First-principles data

ωB97M-V/SMD//B3LYP-D4 predicts that the intermediate in the aqueous cleavage of the Ge-Ge bond of Ge(SiH3)2(OH)-GeH3 (a cluster model of SiGe) by F⁻ (3 further explicit waters, etchant at 1 mol/L, direct path with no adduct; at this point: with the bond broken and a new group on the center) has a Ge(central)–Ge(leaving) Wiberg index of 0.08, an IAO partial charge of the central Ge of 0.87 e, an IAO atomic charge on the departing Ge atom of -0.40 e and a Wiberg bond index (WBI) for the new Ge-F bond of 0.54. ωB97M-V/SMD//B3LYP-D4 gives the second transition state in the aqueous cleavage of the Ge-Ge bond of GeH2(OH)-GeH3 (a cluster model of germanium) by OH⁻ (3 further explicit waters, etchant at 1 mol/L, associative path; at this point: Ge-Ge breaks) a Ge(central)–Ge(leaving) Wiberg index of 0.23, an IAO partial charge of the central Ge of 1.09 e and an IAO atomic charge on the departing Ge atom of -0.34 e. ωB97M-V/SMD//B3LYP-D4 predicts that the second transition state in the aqueous cleavage of the Ge-Ge bond of Ge(OH)3-GeH3 (a cluster model of germanium) by OH⁻ (3 further explicit waters, etchant at 1 mol/L, associative path; at this point: Ge-Ge breaks) has a Ge(central)–Ge(leaving) Wiberg index of 0.17, an IAO partial charge of the central Ge of 1.71 e and an IAO atomic charge on the departing Ge atom of -0.38 e. ωB97M-V/SMD//B3LYP-D4 predicts that the intermediate in the aqueous cleavage of the Ge-Ge bond of GeH(SiH3)2-GeH3 (a cluster model of SiGe) by OH⁻ (3 further explicit waters, etchant at 1 mol/L, direct path with no adduct; at this point: with the bond broken and a new group on the center) has a Ge(central)–Ge(leaving) Wiberg index of 0.29, an IAO partial charge of the central Ge of 0.38 e, an IAO atomic charge on the departing Ge atom of -0.27 e and a Wiberg bond index (WBI) for the new Ge-O bond of 0.55. ωB97M-V/SMD//B3LYP-D4 predicts that the first intermediate in the aqueous cleavage of the Ge-Ge bond of GeH2(GeH3)-GeH3 (a cluster model of germanium) by F⁻ with NH4⁺ (3 further explicit waters, etchant at 1 mol/L, its parts already together, direct path with no adduct; at this point: with the bond broken and a new group on the center) has a Ge(central)–Ge(leaving) Wiberg index of 0.08, an IAO partial charge of the central Ge of 0.66 e, an IAO atomic charge on the departing Ge atom of -0.32 e and a Wiberg bond index (WBI) for the new Ge-F bond of 0.47. ωB97M-V/SMD//B3LYP-D4 predicts that the first transition state in the aqueous cleavage of the Ge-Ge bond of Ge(GeH3)(OH)2-GeH3 (a cluster model of germanium) by water (helped by ethylenediamine) (3 further explicit waters, etchant at 1 mol/L, associative path; at this point: Ge-O forms and H transfer) has a Ge(central)–Ge(leaving) Wiberg index of 0.93, an IAO partial charge of the central Ge of 0.90 e, an IAO atomic charge on the departing Ge atom of 0.26 e and a WBI of the forming Ge–O bond of 0.32. ωB97M-V/SMD//B3LYP-D4 predicts that the first transition state in the aqueous cleavage of the Ge-Ge bond of Ge(GeH3)(OH)2-GeH3 (a cluster model of germanium) by HF with HCl (3 further explicit waters, etchant at 1 mol/L, its parts already together, associative path; at this point: Ge-F forms and 3 H transfers) has a Ge(central)–Ge(leaving) Wiberg index of 0.94, an IAO partial charge of the central Ge of 0.86 e, an IAO atomic charge on the departing Ge atom of 0.31 e and a WBI of the forming Ge–F bond of 0.18. ωB97M-V/SMD//B3LYP-D4 predicts that the first transition state in the aqueous cleavage of the Ge-Ge bond of Ge(GeH3)(OH)2-GeH3 (a cluster model of germanium) by OH⁻ with N(CH3)4⁺ (3 further explicit waters, etchant at 1 mol/L, its parts already together, associative path; at this point: Ge-O forms) has a Ge(central)–Ge(leaving) Wiberg index of 0.94, an IAO partial charge of the central Ge of 0.92 e, an IAO atomic charge on the departing Ge atom of 0.25 e and a WBI of the forming Ge–O bond of 0.05.